Crystal  Space group  Functional  Remark  Excess enthalpy over a mechanical mixture of Cm CdSnO$_2$ and Cm ZnSnO$_2$ [meV/atom]
ZnCd$_2$Sn$_3$O$_6$  Cm, no. 8  LDA  doubtful: it includes the strain energy of another functional's geometry  9.428